r2SCAN predicts that Pb2PtO6 (Pnnm, no. 58) has a CBM effective mass of 0.59 m₀.

r2SCAN gives Nb3RhN (Cmcm) a hyperbolic bandwidth of 0.00 eV and an absorptive part ε2 of the interband dielectric function averaged from 800 to 2500 nm of 55.

r2SCAN gives Mn3Ni5 (Cmmm, no. 65) a 11 component of the elastic stiffness tensor in Voigt notation of 258 GPa, a 12 component of the elastic stiffness tensor in Voigt notation of 131 GPa, a 13 component of the elastic stiffness tensor in Voigt notation of 138 GPa, a 22 component of the elastic stiffness tensor in Voigt notation of 237 GPa, a 23 component of the elastic stiffness tensor in Voigt notation of 123 GPa and a 33 component of the elastic stiffness tensor in Voigt notation of 230 GPa.

r2SCAN predicts that YNiSiC (P4/nmm, no. 129) has an absorptive part ε2 of the interband dielectric function averaged from 800 to 2500 nm of 18.

r2SCAN gives Pd7SnSb2As2 (I4/mmm, no. 139) a Pd 4d partial density of states at the Fermi level per eV per Pd atom of 0.17, a Sn 5s partial density of states at the Fermi level per eV per Sn atom of 0.046, a Sn 5p partial density of states at the Fermi level per eV per Sn atom of 0.24, a Sb 5s partial density of states at the Fermi level per eV per Sb atom of 0.059, a Sb 5p partial density of states at the Fermi level per eV per Sb atom of 0.46 and an As 4s partial density of states at the Fermi level per eV per As atom of 0.016.

r2SCAN predicts that Ca2AuGa (Amm2, no. 38) has a gallium electric field gradient (Vzz) of 5.09 ×10²¹ V/m², a (Vxx − Vyy)/Vzz at the Ga site of 0.35, a Ga quadrupolar coupling constant CQ (absolute value) of 21.0 MHz and a highest-frequency Ga NQR line of 10.7 MHz.

r2SCAN gives Cr2NiPt6 (Fmmm) a D(EF) of 0.70 per eV per atom.

r2SCAN gives Pd15Cu4Au (P4/mmm, no. 123) a D(EF) of 1.09 per eV per atom.